Simulation summary

orthorhombic TcTa11Ge24 (C222, No. 21) | DFT (PBEsol) | heat of formation -0.30 eV atom⁻¹
monoclinic Si3O6S (P21, No. 4) | DFT (r2SCAN) | heat of formation -2.70 eV atom⁻¹
rhombohedral Rb8Cs6Si4Te3F24 (R-3m, No. 166) | DFT (r2SCAN) | heat of formation -2.98 eV atom⁻¹
cubic Al2Zn3Ni6Ge3 (Ia-3, No. 206) | DFT (r2SCAN) | heat of formation -0.34 eV atom⁻¹